First-principles data

Within DFT-PBEsol, HfO4Sn (P-4m2, no. 115) is found to have a V/N of 11.2 Å3/atom.